First-principles data

[r²SCAN+U] BaMn(SO4)2 in R-3: formation energy from the elements = -2.19 eV/atom
[r2SCAN] TaCu3Se2S2 in Cmm2, no. 35: formation energy from the elements = -0.66 eV/atom
[r²SCAN+rVV10] InMn2CuSe4 in I-42m, no. 121: formation energy from the elements = -0.72 eV/atom
[r2SCAN] CuBiSrOSe2 in P21/m, no. 11: formation energy from the elements = -1.31 eV/atom
[r²SCAN+U] CrMoO4 in Cmmm: formation energy from the elements = -2.16 eV/atom
[r²SCAN+U] ZrVO4 in C2/m: formation energy from the elements = -3.10 eV/atom
[r²SCAN+rVV10] AlPS4 in P222: formation energy from the elements = -0.67 eV/atom
[r2SCAN] praseodymium oxytelluride in I4/mmm, no. 139: formation energy from the elements = -3.13 eV/atom
[r²SCAN+rVV10] Bi4As2S3 in P-3m1, no. 164: formation energy from the elements = -0.21 eV/atom
[r2SCAN] Ba2Sb2O7 in Imma, no. 74: formation energy from the elements = -2.24 eV/atom
[r²SCAN+U+rVV10] α-cobaltous iodide in P-3m1, no. 164: formation energy from the elements = -0.28 eV/atom; vs observed: formation enthalpy = -86 kJ/mol (298 K)
[r2SCAN] Ba5Ta2O10 in Cmc21: formation energy from the elements = -3.17 eV/atom
[r2SCAN] tungsten diphosphide in Cmc21, no. 36: formation energy from the elements = -0.41 eV/atom
[r²SCAN+rVV10] Mg(ClO3)2·2H2O in P21/c, no. 14: formation energy from the elements = -0.88 eV/atom
[r2SCAN] Sb6O7(SO4)2 in Ccc2: formation energy from the elements = -1.44 eV/atom
[r2SCAN] BaTiP2O8 in C2/m, no. 12: formation energy from the elements = -2.97 eV/atom
[r2SCAN] magnesium wolframate in P2/c, no. 13: formation energy from the elements = -2.60 eV/atom; vs observed: formation enthalpy = -1533.9 kJ/mol (monoclinic, 298 K)
[r2SCAN] TiLaSbO6 in P312, no. 149: formation energy from the elements = -2.84 eV/atom
[r²SCAN+rVV10] As2Se2S in R3m: formation energy from the elements = -0.07 eV/atom
[r2SCAN] SrCa6O17P4 in R-3m, no. 166: formation energy from the elements = -3.15 eV/atom
[r²SCAN+rVV10] Au3Gd3Sb4 in I-43d, no. 220: formation energy from the elements = -0.93 eV/atom
[r2SCAN] strontium tetrahydroborate in Pbcn, no. 60: formation energy from the elements = -0.43 eV/atom
[r²SCAN+U] SrCr(PO4)2 in C2/m: formation energy from the elements = -2.67 eV/atom
[r²SCAN+rVV10] ErCsS2 in R-3m, no. 166: formation energy from the elements = -2.18 eV/atom